DFT results

Formula & System & Theory & Remark & Increase in infrared intensity per cell (equivalent single line of the same height) [km/mol] \\
\hline
α-cristobalite SiO$_2$(101) slab bearing 4.9 single silanols (≡Si-OH) per square nanometer of surface & gain peak (mostly the antisymmetric C-H stretch of CH3 bonded to N; the highest in wavenumber of 3 such) in the infrared difference spectrum (after less before, reacting groups only, field normal to the surface, 20 cm-1 line width) of the step O-H* + HfCp(NMe2)3 → O-Hf(NMe2)3* + CpH, 1.6 nm² cell & r²SCAN+rVV10 & not checked against measurements; the product may have lower forms & 11 \\